trechmannite AgAsS2 by hybrid DFT (HSE06) => electronic part of the relative permittivity (ε_el) 7.02, refractive index 2.65, birefringence Δn 0.434, R (below E_g) 0.204, electronic contribution to the polarizability 14.1 Å³ per formula unit [lab value: refractive index 2.6 (trechmannite, at 671 nm, lithium light), size of the birefringence 0.05 (trechmannite, at 589 nm)]
olivine-type Mg2SnS4 by DFT (r2SCAN) => electronic part of the relative permittivity (ε_el) 5.08, ε_0 − ε_∞ 5.13, refractive index 2.25, birefringence Δn 0.195, R (below E_g) 0.149, electronic contribution to the polarizability 21.1 Å³ per formula unit
Mg2ZnF6 (space group Pnnm) by hybrid DFT (HSE06) => electronic part of the relative permittivity (ε_el) 2.00, refractive index 1.41, birefringence Δn 0.037, R (below E_g) 0.029, electronic contribution to the polarizability 6.18 Å³ per formula unit
BaTe3O8 (space group C2/c) by DFT (r2SCAN) => electronic part of the relative permittivity (ε_el) 3.93, ε_0 − ε_∞ 11.2, refractive index 1.98, birefringence Δn 0.239, R (below E_g) 0.109, electronic contribution to the polarizability 22.5 Å³ per formula unit
Cu6NbVSe8 (space group P-42m) by hybrid DFT (HSE06) => electronic part of the relative permittivity (ε_el) 6.49, refractive index 2.55, birefringence Δn 0.001, R (below E_g) 0.190, electronic contribution to the polarizability 54.9 Å³ per formula unit
Sr4RhNbO8 (space group Cmmm) by DFT (r2SCAN) => electronic part of the relative permittivity (ε_el) 4.97, ε_0 − ε_∞ 14.1, refractive index 2.23, birefringence Δn 0.144, R (below E_g) 0.145, electronic contribution to the polarizability 26.7 Å³ per formula unit
Sc3Al3C2O5 (space group P6_3/mmc) by hybrid DFT (HSE06) => electronic part of the relative permittivity (ε_el) 5.57, refractive index 2.36, birefringence Δn 0.295, R (below E_g) 0.164, electronic contribution to the polarizability 20.8 Å³ per formula unit
SrGa2S4 (space group Cccm) by DFT (r2SCAN) => electronic part of the relative permittivity (ε_el) 4.76, ε_0 − ε_∞ 4.03, refractive index 2.18, birefringence Δn 0.234, R (below E_g) 0.138, electronic contribution to the polarizability 22.2 Å³ per formula unit
CuScS2 (space group P3m1) by hybrid DFT (HSE06) => electronic part of the relative permittivity (ε_el) 7.63, refractive index 2.76, birefringence Δn 0.048, R (below E_g) 0.219, electronic contribution to the polarizability 11.9 Å³ per formula unit
Sr2TmNbO6 (space group Imm2) by hybrid DFT (HSE06) => electronic part of the relative permittivity (ε_el) 3.96, refractive index 1.99, birefringence Δn 0.006, R (below E_g) 0.110, electronic contribution to the polarizability 16.9 Å³ per formula unit
R-Nb2O5 by hybrid DFT (HSE06) => electronic part of the relative permittivity (ε_el) 4.38, refractive index 2.09, birefringence Δn 0.085, R (below E_g) 0.125, electronic contribution to the polarizability 12.4 Å³ per formula unit [lab value: Nb2O5 (B, C2/c): refractive index 2.64 (at 632.8 nm)]
BeGeAsP (space group I2_12_12_1) by DFT (r2SCAN) => electronic part of the relative permittivity (ε_el) 10.3, ε_0 − ε_∞ 1.12, refractive index 3.22, birefringence Δn 0.022, R (below E_g) 0.276, electronic contribution to the polarizability 13.4 Å³ per formula unit
BaLa2PdO5 (space group P4/mbm) by hybrid DFT (HSE06) => electronic part of the relative permittivity (ε_el) 4.76, refractive index 2.18, birefringence Δn 0.073, R (below E_g) 0.138, electronic contribution to the polarizability 18.7 Å³ per formula unit
NASICON-type RbSn2(PO4)3 by DFT (r2SCAN) => electronic part of the relative permittivity (ε_el) 2.78, ε_0 − ε_∞ 3.94, refractive index 1.67, birefringence Δn 0.027, R (below E_g) 0.062, electronic contribution to the polarizability 21.4 Å³ per formula unit
MgHgS2 (space group P-4m2) by DFT (r2SCAN) => electronic part of the relative permittivity (ε_el) 5.64, ε_0 − ε_∞ 6.58, refractive index 2.37, birefringence Δn 0.077, R (below E_g) 0.166, electronic contribution to the polarizability 14.1 Å³ per formula unit
MnCr2SnO6 (space group R3) by r2SCAN+U and HSE06 => electronic part of the relative permittivity (ε_el) 4.67, ε_0 − ε_∞ 7.06, refractive index 2.16, birefringence Δn 0.023, R (below E_g) 0.135, electronic contribution to the polarizability 14.1 Å³ per formula unit
Ba2B10O17 (space group P-1) by DFT (r2SCAN) => electronic part of the relative permittivity (ε_el) 2.70, ε_0 − ε_∞ 4.06, refractive index 1.64, birefringence Δn 0.078, R (below E_g) 0.059, electronic contribution to the polarizability 27.1 Å³ per formula unit
FeAs2O6 (space group C2/m) by hybrid DFT (HSE06) => electronic part of the relative permittivity (ε_el) 3.75, refractive index 1.94, birefringence Δn 0.152, R (below E_g) 0.102, electronic contribution to the polarizability 10.5 Å³ per formula unit
KInP2S7 (space group C2) by hybrid DFT (HSE06) => electronic part of the relative permittivity (ε_el) 4.32, refractive index 2.08, birefringence Δn 0.278, R (below E_g) 0.123, electronic contribution to the polarizability 35.4 Å³ per formula unit
TaV2MoO6 (space group R3) by hybrid DFT (HSE06) => electronic part of the relative permittivity (ε_el) 6.49, refractive index 2.55, birefringence Δn 0.081, R (below E_g) 0.190, electronic contribution to the polarizability 17.4 Å³ per formula unit
SrCa3Ge2 (space group Pmc2_1) by DFT (r2SCAN) => electronic part of the relative permittivity (ε_el) 12.6, ε_0 − ε_∞ 12.5, refractive index 3.55, birefringence Δn 0.114, R (below E_g) 0.314, electronic contribution to the polarizability 33.2 Å³ per formula unit
Y2CoPdO6 (space group P2_1/c) by r2SCAN+U and HSE06 => electronic part of the relative permittivity (ε_el) 6.27, ε_0 − ε_∞ 10.0, refractive index 2.50, birefringence Δn 0.079, R (below E_g) 0.184, electronic contribution to the polarizability 17.4 Å³ per formula unit
Zr2Pt2GaBi (space group I-42d) by DFT (r2SCAN) => electronic part of the relative permittivity (ε_el) 17.7, ε_0 − ε_∞ 4.23, refractive index 4.21, birefringence Δn 0.011, R (below E_g) 0.379, electronic contribution to the polarizability 25.9 Å³ per formula unit
Hf7ZrO16 (space group P1) by DFT (r2SCAN) => electronic part of the relative permittivity (ε_el) 4.74, ε_0 − ε_∞ 17.4, refractive index 2.18, birefringence Δn 0.054, R (below E_g) 0.137, electronic contribution to the polarizability 35.5 Å³ per formula unit